{"compound": "free-standing single layer of 1T-SnSe2 with one adsorbed hydrogen atom", "method": "HSE06", "remark": "such sites, shapes and spins missed their lab check", "h_H above the outer atomic plane (q = -1) [angstrom]": 0.72, "Bader (QTAIM) charge of the H atom, q = -1 [e]": -0.05}
{"compound": "missing Mo atom next to an adsorbed H atom in unsupported monolayer 2H-MoSe2", "method": "HSE06", "remark": "such sites, shapes and spins missed their lab check", "h_H above the outer atomic plane (q = -2) [angstrom]": 1.14, "Bader (QTAIM) charge of the H atom, q = -2 [e]": -0.12}
{"compound": "adatom of H on free-standing monolayer MoS2 (2H) under 2% biaxial compression", "method": "HSE06", "remark": "such sites, shapes and spins missed their lab check", "h_H above the outer atomic plane (q = 0) [angstrom]": 1.11, "Bader (QTAIM) charge of the H atom, q = 0 [e]": 0.03, "total magnetic moment (spin only) in charge state -1 [μB]": 0.0, "nearest-neighbour H–S distance in charge state -1 [angstrom]": 1.41, "h_H above the outer atomic plane (q = -1) [angstrom]": 1.12, "Bader (QTAIM) charge of the H atom, q = -1 [e]": -0.05}
{"compound": "free-standing single layer of 1T-SnS2 with one adsorbed hydrogen atom", "method": "HSE06", "remark": "such sites, shapes and spins missed their lab check", "h_H above the outer atomic plane (q = 0) [angstrom]": 0.90, "Bader (QTAIM) charge of the H atom, q = 0 [e]": 0.05, "total magnetic moment (spin only) in charge state -1 [μB]": 0.0, "nearest-neighbour H–S distance in charge state -1 [angstrom]": 1.37, "h_H above the outer atomic plane (q = -1) [angstrom]": 0.74, "Bader (QTAIM) charge of the H atom, q = -1 [e]": 0.02}
{"compound": "an adatom of H on free-standing monolayer GaTe", "method": "HSE06", "remark": "the same atoms are lower as another defect; such sites, shapes and spins missed their lab check", "h_H above the outer atomic plane (q = 0) [angstrom]": 1.16, "Bader (QTAIM) charge of the H atom, q = 0 [e]": -0.21, "total magnetic moment (spin only) in charge state -1 [μB]": 0.0, "nearest-neighbour H–Te distance in charge state -1 [angstrom]": 1.80, "h_H above the outer atomic plane (q = -1) [angstrom]": 1.05, "Bader (QTAIM) charge of the H atom, q = -1 [e]": -0.30}
{"compound": "an adatom of H on the S face on free-standing monolayer WSSe (Janus 2H)", "method": "HSE06", "remark": "the same atoms are lower as another defect; such sites, shapes and spins missed their lab check", "h_H above the outer atomic plane (q = 0) [angstrom]": 1.12, "Bader (QTAIM) charge of the H atom, q = 0 [e]": 0.02, "total magnetic moment (spin only) in charge state -1 [μB]": 0.0, "nearest-neighbour H–S distance in charge state -1 [angstrom]": 1.42, "h_H above the outer atomic plane (q = -1) [angstrom]": 1.14, "Bader (QTAIM) charge of the H atom, q = -1 [e]": -0.06}